Simulation summary

compound & symmetry & method & result \\
\hline
Cr1 Ir1 Mn1 Si1 & #216 & r2SCAN meta-GGA & mean Cr Bader volume 10.4 Å^3; mean Mn Bader volume 9.7 Å^3; mean Ir Bader volume 19.4 Å^3; mean Si Bader volume 11.6 Å^3 \\
Ba1 N6 Pu2 Sr3 & #12 & r2SCAN meta-GGA & mean Ba Bader volume 24.0 Å^3; mean Sr Bader volume 18.2 Å^3; mean Pu Bader volume 17.2 Å^3; mean N Bader volume 16.7 Å^3 \\
Ga1 Pt3 Sr3 & #12 & r2SCAN meta-GGA & mean Sr Bader volume 19.7 Å^3; mean Pt Bader volume 32.8 Å^3; mean Ga Bader volume 16.5 Å^3 \\
Li3 Pa2 Pu1 Se6 & #12 & r2SCAN meta-GGA & mean Li Bader volume 4.1 Å^3; mean Pa Bader volume 22.1 Å^3; mean Pu Bader volume 22.0 Å^3; mean Se Bader volume 34.4 Å^3 \\
Ir4 Sc5 Zn1 & #123 & r2SCAN meta-GGA & mean Sc Bader volume 9.9 Å^3; mean Ir Bader volume 24.4 Å^3; mean Zn Bader volume 21.9 Å^3 \\
Ca2 Ga7 Ge1 & #115 & r2SCAN meta-GGA & mean Ca Bader volume 15.1 Å^3; mean Ga Bader volume 21.2 Å^3; mean Ge Bader volume 23.4 Å^3 \\
Ge2 Mg2 Ni1 Rh1 & #72 & r2SCAN meta-GGA & mean Mg Bader volume 6.3 Å^3; mean Ni Bader volume 14.2 Å^3; mean Rh Bader volume 19.6 Å^3; mean Ge Bader volume 25.5 Å^3 \\
Ir1 Na1 O6 Pb2 & #146 & r2SCAN meta-GGA & mean Na Bader volume 7.7 Å^3; mean Pb Bader volume 18.9 Å^3; mean Ir Bader volume 10.9 Å^3; mean O Bader volume 13.5 Å^3 \\
Ba2ThPuO6 & C2/m & r²SCAN+U & mean Ba Bader volume 24.5 Å^3; mean Th Bader volume 17.8 Å^3; mean Pu Bader volume 16.0 Å^3; mean O Bader volume 15.5 Å^3 \\
Bi2 Se3 & #164 & r²SCAN+rVV10 & mean Bi Bader volume 24.1 Å^3; mean Se Bader volume 33.2 Å^3 \\
As12 Eu11 Zn6 & #12 & r²SCAN+rVV10 & mean Eu Bader volume 20.4 Å^3; mean Zn Bader volume 16.0 Å^3; mean As Bader volume 31.0 Å^3 \\
Cd2 Cu1 F6 & #136 & r²SCAN+U & mean Cu Bader volume 9.0 Å^3; mean Cd Bader volume 14.5 Å^3; mean F Bader volume 14.3 Å^3 \\